Simulation summary

anti-CdCl2-type Cs2O (space group R-3m) | r²SCAN+rVV10 (remark: without LO-TO splitting) | highest phonon wavenumber at q = 0 (without LO–TO splitting) 285 cm-1